Formula, Symmetry, System, Functional, Calculated smallest direct gap [eV]
La4HfZr2O12, R-3, +2% uniaxial strain along [11-20], GGA-PBE, 3.929